[PBE] CuAu-ordered AlGaAs2 (P-4m2), -1.5% biaxial strain in the (110) plane: (110) out-of-plane strain = 1.315 %
[PBEsol] Ba2NbTiO6 (P4/mmm), -1% biaxial strain in the (110) plane: (110) out-of-plane strain = 0.691 %
[PBE] Ruddlesden-Popper Sr2TiO4 (I4/mmm), +2% biaxial strain in the (110) plane: (110) out-of-plane strain = -1.232 %
[PBE] Mn6RuPtN2 (P4/mmm), -2% biaxial strain in the (110) plane (remark: doubtful): (110) out-of-plane strain = 1.800 %
[PBEsol] SrCaCu2O4 (P4/mmm), -2% biaxial strain in the (110) plane: (110) out-of-plane strain = 0.974 %
[PBEsol] PrNi2B2C (I4/mmm, tetragonal), (110) biaxial strain, ε = +1.2%: (110) out-of-plane strain = -0.698 %
[PBE] La2ZnTi3O10 (I-4m2), +0.8% biaxial strain in the (110) plane: (110) out-of-plane strain = -0.589 %
[r2SCAN] ordered AlP0.25Sb0.25As0.5 (I-4, tetragonal), (110) biaxial strain, ε = +1.6%: (110) out-of-plane strain = -0.877 %
[PBEsol] tetragonal BaTiO3 (P4mm), +2% biaxial strain in the (110) plane: (110) out-of-plane strain = -0.990 %
[PBEsol] TiVO4 (I-4m2), +1.2% biaxial strain in the (110) plane: (110) out-of-plane strain = -1.254 %
[PBEsol] Ag3Au5 (I4/mmm), +1% biaxial strain in the (110) plane: (110) out-of-plane strain = -1.609 %
[r2SCAN] PbTi2SnO6 (P4mm, tetragonal), (110) biaxial strain, ε = +1.5%: (110) out-of-plane strain = -1.125 %